DFT results

LiCaP7 (Pna21)
functional: r2SCANh
calculated least direct gap: 2.48 eV
density: 1.95 g/cm³
energy above competing phases: 39 meV/atom

PdTeCl (Pmmn)
functional: HSEsol
calculated band gap: 1.07 eV

SrMgCo2O6 (C2/c)
functional: r2SCAN+U
volume: 12.7 Å³/atom

TaMoO4 (P-42_1m)
functional: r2SCAN+U
energy of formation: -2.73 eV/atom

NaSbSe2 (Fdd2)
functional: r²SCAN
calculated band gap: 1.17 eV
experiment: NaSbSe2 (Fm-3m): band gap = 1.3 eV (298 K, approximate)

huntite-type cerium scandium borate
functional: PBE
energy of formation: -3.01 eV/atom

UVS3 (Pnma)
functional: r²SCAN
calculated least direct gap: 0.41 eV

LuAu4 (I4/m)
functional: PBE
net moment: 0.00 μB/atom

Ni6Ge2Si (P-62m)
functional: r²SCAN
energy of formation: -0.36 eV/atom

NaHfON (R3m)
functional: HSE06
calculated least direct gap: 5.17 eV

Na2VSiO5 (P4/nmm)
functional: r2SCAN+U
net moment: 0.00 μB/atom

Cs2NiO3 (P-1)
functional: r2SCAN+U
energy above competing phases: 52 meV/atom

Mn4CrO8 (Cm)
functional: r2SCAN+U
net moment: 0.00 μB/atom

As2Se2S (P1)
functional: HSE06+D3
energy of formation: -0.08 eV/atom

FeCrTeO6 (P-42_1m)
functional: r2SCAN+U
largest atomic moment: 4.01 μB
magnetisation: 0.00 T
lead of parallel spins over the best other order: -52 meV per magnetic atom

LiHfSe2 (P6_3/mmc)
functional: r²SCAN
net moment: 0.21 μB/atom